{"formula": "AlIrMo4Nb2", "sg": "Pm", "case": "neutral Nb vacancy defect (Vac_Nb) (site 1 of 2), 32-site supercell", "xc": "DFT (r2SCAN)", "density of states within about 0.4 eV of the Fermi level [states/eV per atom]": 0.878}
{"formula": "Zn3Ca5", "sg": "Fmmm", "case": "Ga-for-Zn substitution (Ga_Zn) (site 2 of 3), on 1 of 12 sublattice sites", "xc": "DFT (r2SCAN)", "density of states within about 0.4 eV of the Fermi level [states/eV per atom]": 0.811}
{"formula": "Nb3Te4", "sg": "P6_3/m", "xc": "SCAN", "density of states within about 0.4 eV of the Fermi level [states/eV per atom]": 0.411}
{"formula": "BaSr2Ca3", "sg": "P4/mmm", "case": "neutral Ba vacancy, 24-atom cell", "xc": "DFT (r2SCAN)", "density of states within about 0.4 eV of the Fermi level [states/eV per atom]": 1.401}
{"formula": "MoTiW2S8", "sg": "P3m1", "case": "Sb-for-Mo substitution (Sb_Mo), on 1 of 4 sublattice sites", "xc": "HSE06+D3(BJ)", "density of states within about 0.4 eV of the Fermi level [states/eV per atom]": 0.147}
{"formula": "Zr2Pt3Se10", "sg": "P-3m1", "case": "neutral Pt vacancy (site 2 of 2), 45-atom cell", "xc": "HSE12s", "density of states within about 0.4 eV of the Fermi level [states/eV per atom]": 0.108}
{"formula": "infinite-layer CuSrO2", "case": "Cr-for-Cu substitution (Cr_Cu), on 1 of 8 sublattice sites", "xc": "hybrid DFT (HSE06)", "density of states within about 0.4 eV of the Fermi level [states/eV per atom]": 0.002, "net spin moment of the cell [μB]": 5, "largest spin moment on one atom [μB]": 3.063}
{"formula": "GaCr8Ta3", "sg": "P3m1", "case": "neutral Cr vacancy defect (Vac_Cr) (site 1 of 4), 36-site supercell", "xc": "HSEsol", "density of states within about 0.4 eV of the Fermi level [states/eV per atom]": 0.506}
{"formula": "PdCa3Ba", "sg": "Pm-3m", "xc": "vdW-DF-cx", "density of states within about 0.4 eV of the Fermi level [states/eV per atom]": 0.896}
{"formula": "AuPt3Sr2Ge4", "sg": "P-4m2", "xc": "DFT (r2SCAN)", "density of states within about 0.4 eV of the Fermi level [states/eV per atom]": 0.415}
{"formula": "InZn3Ag3", "sg": "P6_3/m", "case": "neutral Ag vacancy defect (Vac_Ag), 28-site supercell", "xc": "hybrid DFT (HSE06)", "density of states within about 0.4 eV of the Fermi level [states/eV per atom]": 0.233}
{"formula": "Ti8Si2CN3", "sg": "Cm", "xc": "HSEsol", "density of states within about 0.4 eV of the Fermi level [states/eV per atom]": 0.338, "energy of mixing from Ti4SiN2 and Ti4SiC2 in the Cmcm structure [meV/atom]": -8.217}